First-principles data

W_Hf in free-standing monolayer 1T-HfSe₂ by HSE06 hybrid DFT -> q_max (stable charge states) 1 e, most negative stable charge state -1 e
YAl₃N₄ in Cm, Cᵢ center, an ordered alloy by r²SCAN with HSE06 band edges (remark: a lower state may be missing) -> highest thermodynamically stable charge state 4 e, lowest stable charge state -2 e
α-AlF3 in R-3c, Ni on Al's site by HSE06 hybrid DFT (remark: a further charge may be stable; this method missed its lab check) -> highest thermodynamically stable charge state 1 e, lowest stable charge state -1 e
2H-MoSe₂, F(Se) center by r²SCAN+rVV10 with HSE06 band edges (remark: this method missed its lab check) -> highest thermodynamically stable charge state 1 e
wurtzite GaN, Naᵢ center by r²SCAN with HSE06 band edges (remark: a lower state may be missing) -> highest thermodynamically stable charge state 1 e, lowest stable charge state 0.00 e
Al₇BN₈ in Cm, Hf(B) center, an ordered alloy by HSE06 hybrid DFT (remark: a lower state may be missing; a further charge may be stable; this method missed its lab check) -> highest thermodynamically stable charge state 1 e, lowest stable charge state -1 e
t-ZrO₂, Ga(Zr) center by HSE06 hybrid DFT (remark: not checked against measurements) -> highest thermodynamically stable charge state 1 e, lowest stable charge state -3 e
periclase (MgO), Tiᵢ center by DD-RSH-CAM (remark: a lower state may be missing; the guest may have taken a host atom's site; a further charge may be stable; this method missed its lab check) -> highest thermodynamically stable charge state 4 e
2H-MoTe₂ in P6₃/mmc, Ru(Mo) center by HSE06 hybrid DFT -> highest thermodynamically stable charge state 1 e
zinc-blende GaSb in F-43m, Fe on Ga's site by DD-RSH-CAM (remark: this method missed its lab check) -> highest thermodynamically stable charge state 0.00 e, lowest stable charge state -1 e
ZnInGaO₄ in R3m, Cr(Ga) center by DD-RSH-CAM (remark: a charge may not be stable; this method missed its lab check) -> highest thermodynamically stable charge state 2 e, lowest stable charge state -1 e
cubic InAs in F4̄3m, Co(In) center by HSE06 hybrid DFT (remark: a further charge may be stable; this method missed its lab check) -> highest thermodynamically stable charge state 0.00 e, lowest stable charge state -1 e
rutile TiO2 in P42/mnm, B on O's site by r²SCAN with HSE06 band edges (remark: a further charge may be stable) -> highest thermodynamically stable charge state 5 e, lowest stable charge state 3 e
rhombohedral Sb₂Te₃ in R3̄m, F(Te) center, on the 3a site with 6 Sb neighbours at a mean 3.16 Å by HSE06 hybrid DFT (remark: this method missed its lab check) -> highest thermodynamically stable charge state 1 e, lowest stable charge state -1 e
cubic GaP, Ruᵢ center by r²SCAN with HSE06 band edges (remark: a lower state may be missing; a further charge may be stable) -> highest thermodynamically stable charge state 2 e, lowest stable charge state -2 e
rutile MgF₂ in P4₂/mnm, Clᵢ center by r²SCAN with HSE06 band edges (remark: a lower state may be missing; the guest may have taken a host atom's site; a charge may not be stable; a further charge may be stable; the carriers may be the host's own) -> highest thermodynamically stable charge state 3 e
β-Ga2O3 in C2/m, Sb on Ga's site, on the 4i site with 6 O neighbours at a mean 2.00 Å by HSE06 hybrid DFT (remark: a further charge may be stable) -> highest thermodynamically stable charge state 2 e, lowest stable charge state 0.00 e
cubic diamond (C), Auᵢ center by HSE06 hybrid DFT (remark: a lower state may be missing; a further charge may be stable; the guest may have taken a host atom's site; this method missed its lab check) -> highest thermodynamically stable charge state 2 e, lowest stable charge state -1 e
B₄C in Cm, Sn(C) center, on the 2a site with 6 B neighbours at a mean 1.74 Å by r²SCAN with HSE06 band edges (remark: a charge may not be stable; a further charge may be stable) -> highest thermodynamically stable charge state 0.00 e, lowest stable charge state -2 e
w-AlN, Co(Al) center by r²SCAN with HSE06 band edges (remark: this method missed its lab check) -> highest thermodynamically stable charge state 2 e
GeSi3 in P-4m2, interstitial Mn, an ordered alloy by HSE06 hybrid DFT (remark: a lower state may be missing; a further charge may be stable; this method missed its lab check) -> highest thermodynamically stable charge state 2 e, lowest stable charge state 0.00 e
α-Al₂O₃, Cu(Al) center by r²SCAN with HSE06 band edges (remark: the carriers may be the host's own; a charge may not be stable; this method missed its lab check) -> highest thermodynamically stable charge state 2 e
cubic BAs, Si(B) center by r²SCAN with HSE06 band edges (remark: a further charge may be stable; this method missed its lab check) -> highest thermodynamically stable charge state 1 e, lowest stable charge state 0.00 e
ZnTe in F4̄3m, Niᵢ center by r²SCAN+rVV10 with HSE06 band edges (remark: a lower state may be missing; a further charge may be stable) -> highest thermodynamically stable charge state 1 e, lowest stable charge state 0.00 e